compound; space group; system; method; result
TaW3B4; Pmm2; -; DFT (r2SCAN); "modulus of rigidity 211 GPa; modulus of elasticity 525 GPa"
Sc2TiC2; P-3m1; -; DFT (r2SCAN); bulk modulus B0 112 GPa
La5Ge2Se2; P-3m1; -; r²SCAN+D4; volume 31.9 Å³/atom
half-Heusler LiMgAs; -; H at an interstitial site (H_{i}); DFT (r2SCAN); "H binding energy (one added atom) -1.75 eV; effective volume of one added hydrogen atom 2.7 Å3; net cell magnetic moment change ΔM for one added H atom 0.97 Bohr magnetons"